First-principles data

According to LDA, tetragonal In2GaTe2Se (space group I4mm) has a density of states within about 0.4 eV of the Fermi energy of 0.439 states/eV per atom. According to r²SCAN, TiCu9In2 (space group R-3m) has a density of states within about 0.4 eV of the Fermi energy of 0.487 states/eV per atom. According to r²SCAN, substitutional zinc on the copper site in monoclinic MgPd2Cu (space group C2/m) (1 in every 8 substituted) (remark: doubtful: the cells may differ in a second way, such as a distortion that only some of them made, so their differences needn't come from the stated change) has a density of states within about 0.4 eV of the Fermi energy of 0.232 states/eV per atom. At the HSE06 level, Co6Ga5Al (space group Cmmm) shows a density of states within about 0.4 eV of the Fermi energy of 0.339 states/eV per atom. At the MS2 level, cubic Sc4P3Se (space group Pm-3m) shows a density of states within about 0.4 eV of the Fermi energy of 0.219 states/eV per atom. At the r²SCAN+SOC level, rhombohedral ordered CaMg0.5Zn1.5 (space group R-3m) shows a density of states within about 0.4 eV of the Fermi energy of 0.547 states/eV per atom. At the HSE06 level, the neutral germanium self-interstitial in tetragonal Ca2Ir3PdGe4 (space group P-4m2) (supercell of 30 atoms) shows a density of states within about 0.4 eV of the Fermi energy of 0.377 states/eV per atom. According to PBEsol, the neutral silver self-interstitial in rhombohedral ReAgF6 (space group R-3) (supercell of 32 atoms) (remark: doubtful) has a density of states within about 0.4 eV of the Fermi energy of 0.478 states/eV per atom, a spin polarisation of the electronic states near the Fermi level of 99.95 % and a net spin magnetization integrated over the cell of 9 μ_B.